formula; space group; case; theory; result
Sr4V4O11; C2; -; r²SCAN; total magnetic moment per atom 0.00 Bohr magnetons per atom
Li5NbO5; P-1; -; r²SCAN; V/N 9.8 A^3/atom
SnP₂Se₆; R3, No. 146; (0001)-oriented surface; r²SCAN+rVV10; surface energy σ 0.14 J/m2
LN-type ZnSnO₃; -; -; HSE06; total magnetic moment per atom 0.00 Bohr magnetons per atom